Computed values

1. metal-insulator-metal stack (amorphous Al2O3, TaN(001) electrodes, O excess of 4.8 atoms/nm²), Ta atom (bonded to 1 O at 2.08 Å, 5 N at 2.13 to 2.36 Å and 1 F at 2.18 Å; bonded to the added F; in the electrode's outer plane) at interstitial F (2.0 Å into the amorphous Al2O3 from the electrode's outer plane) in a stack: PBEsol ΔSCF on r2SCAN geometries (remark: atoms' shifts narrowly missed their lab check; one small model of the interface; the stack has a lower, rebuilt form) Ta 4f binding energy shift with respect to the same atom without the defect 0.17 eV, initial-state Ta 4f binding energy shift relative to the same atom in the defect-free structure 0.27 eV, final-state (screening) contribution to the Ta 4f binding energy shift relative to the same atom in the defect-free structure -0.10 eV
2. 2H-molybdenum disulfide, chlorine–tantalum complex (Cl_{S}–Ta_{Mo}), 2H polytype, at the measured lattice, charge 0, atom: Ta with 5 S at 2.42 to 2.43 Å and 1 Cl at 2.50 Å, part of the defect: HSE06 ΔSCF on r2SCAN geometries (remark: such values missed their lab check, which had only other elements; the frozen core may make Ta's shifts 10 to 20% too large) ΔE_B(Ta 4f) relative to Ta_Mo (q = -1) 0.70 eV